DFT results

According to harmonic transition-state theory on rev-vdW-DF2, the cleavage of CH₃CH₂I* into C₂H₅* and I* on the (0001) face of ruthenium predosed with 3.1 Me-amd per square nanometre (1.59 nm² cell, Me-amd: N,N'-dimethylacetamidinate) (remark: this method missed its lab check on clean surfaces' barriers; any barrier to entering the layer is left out) has a log10 γ (reaction probability per gas-phase collision with the surface, no blocking by the layer, 300 °C) of -1.0.
At the harmonic transition-state theory on rev-vdW-DF2 level, the reaction CH3CH(CH3)OH* → CH3C(CH3)OH* + H* on Ir(111) precovered with 2.5 Me-amd per nm² (1.61 nm² cell, Me-amd: N,N'-dimethylacetamidinate) (remark: this method missed its lab check on clean surfaces' barriers; any barrier to entering the layer is left out; may be too fast, as any rise to the separated fragments isn't counted) shows a log10 γ (reaction probability per gas-phase collision with the surface, no blocking by the layer, 300 °C) of -5.6.
At the harmonic transition-state theory on r²SCAN+rVV10//rev-vdW-DF2 level, the reaction CH3OH* → CH3O* + H* on Rh(211) precovered with 1.7 (EtCp) per nm² (1.78 nm² cell) (remark: the same calculation in rev-vdW-DF2 missed its lab check on clean surfaces' barriers; any barrier to entering the layer is left out; the slab's lower magnetic state isn't used) shows a log10 γ (reaction probability per gas-phase collision with the surface, no blocking by the layer, 300 °C) of -0.1.
According to harmonic transition-state theory on r²SCAN+rVV10//rev-vdW-DF2, MoO₂F₂(ads) → MoOF₂(ads) + O(ads) on Mo(110) at an O precoverage of 10.7 nm⁻² (in-plane cell area 1.12 nm²) (remark: the same calculation in rev-vdW-DF2 missed its lab check on clean surfaces' barriers; the layer has a lower arrangement that the search missed; the barrier may be far too high, as the path may not begin at the reactant's lowest pose; the layer rearranges into a higher form than its reference, and a lower one may exist) has a log10 γ (reaction probability per gas-phase collision with the surface, no blocking by the layer, 300 °C) of 0.0.